{"formula": "Mo4Ni6Ge2C", "sg": "Pm", "case": "spin polarisation off", "xc": "DFT (r2SCAN)", "calculated electronic band gap [eV]": 0.0}
{"formula": "Sr4GeS2", "sg": "I41/amd", "xc": "DFT (r2SCAN)", "formation enthalpy [eV atom⁻¹]": -1.6}
{"formula": "Bi2TiO5", "sg": "P1", "xc": "DFT (r2SCAN)", "crystallographic density Dx [g cm⁻³]": 7.32, "E_hull (compound itself excluded from the hull) [meV atom⁻¹]": 26, "E_coh [eV atom⁻¹]": 4.97}
{"formula": "NaPtCu", "sg": "Imma", "case": "(101) surface plane", "xc": "RPBE", "RPBE ΔE_ads(*H) [eV]": -0.34, "RPBE Ead(OH) [eV]": -0.77, "ΔE(*H) − ΔE(*OH) (GGA-RPBE) [eV]": 0.43}
{"formula": "Ti2SiSe2", "sg": "P-3m1", "xc": "DFT (r2SCAN)", "shear modulus [GPa]": 13, "elastic modulus [GPa]": 34}
{"formula": "carborundum", "sg": "P21", "xc": "DFT (r2SCAN)", "calculated electronic band gap [eV]": 2.7, "expt.": "SiC (4H, P63mc): band gap 3.23 eV (indirect)"}
{"formula": "Ag7NiAl7SiTe16", "sg": "P2", "case": "(001) surface plane, spin polarisation off", "xc": "DFT (r2SCAN)", "surface formation energy [J/m^2]": 0.3}
{"formula": "niobium indium carbide", "sg": "P-3m1", "xc": "DFT (r2SCAN)", "calculated electronic band gap [eV]": 0.0, "expt.": "Nb2InC (P63/mmc): band gap 0 eV (a metal, no gap)"}
{"formula": "YTcSi2", "sg": "Cmcm", "case": "(131) surface plane", "xc": "DFT (r2SCAN)", "surface formation energy [J/m^2]": 1.5}
{"formula": "ScPt5Ge", "sg": "I4/mmm", "case": "(118) surface plane", "xc": "DFT (r2SCAN)", "E_vac − EF [eV]": 5.0}
{"formula": "Sr2Ge4TeO12", "sg": "P4/nbm", "xc": "DFT (r2SCAN)", "shear modulus [GPa]": 48, "elastic modulus [GPa]": 127}
{"formula": "GaTeI", "sg": "P21/c", "xc": "r²SCAN+D4", "K0 [GPa]": 16}
{"formula": "MgWO4", "sg": "P-43m", "xc": "hybrid DFT (HSE06)", "calculated electronic band gap [eV]": 6.2, "expt.": "MgWO4 (wolframite, P2/c): band gap 4.06 eV (direct, optical absorption)"}
{"formula": "V5WO12", "sg": "Cmmm", "xc": "DFT (r2SCAN)", "K0 [GPa]": 239}
{"formula": "Rb2Pb2Ti2O7", "sg": "P-3m1", "xc": "DFT (r2SCAN)", "shear modulus [GPa]": 19, "elastic modulus [GPa]": 49}
{"formula": "Ni3In4", "sg": "C2/m", "xc": "DFT (r2SCAN)", "K0 [GPa]": 89}
{"formula": "Ta2FeOsAl2", "sg": "Cmcm", "xc": "DFT (r2SCAN)", "maximum magnetic moment on an individual atom [Bohr magnetons]": 2.46, "μ0M [T]": 0.00, "Fermi-level spin polarization magnitude [%]": 0.00, "energetic preference for ferromagnetism over the lowest-lying alternative ordering [meV per magnetic atom]": -43}
{"formula": "La3SbO7", "sg": "Cmcm", "xc": "DFT (r2SCAN)", "K0 [GPa]": 129}
{"formula": "GeSeF2", "sg": "Pna21", "xc": "hybrid DFT (HSE06)", "V/N [A^3/atom]": 25}
{"formula": "UCoC2", "sg": "P4/nmm", "xc": "DFT (r2SCAN)", "V/N [A^3/atom]": 11}
{"formula": "MgMnW3N5", "sg": "Cm", "xc": "DFT (r2SCAN)", "formation enthalpy [eV atom⁻¹]": -0.7}
{"formula": "GdHfW3(N2)(N3)23", "sg": "P1", "xc": "r²SCAN+rVV10", "shear modulus [GPa]": 3, "elastic modulus [GPa]": 9}
{"formula": "LiAl5Sb4Te2", "sg": "Cm", "xc": "hybrid DFT (HSE06)", "calculated electronic band gap [eV]": 1.6}
{"formula": "LiMg2CdAlS5", "sg": "Cc", "xc": "r²SCAN+rVV10", "V/N [A^3/atom]": 22}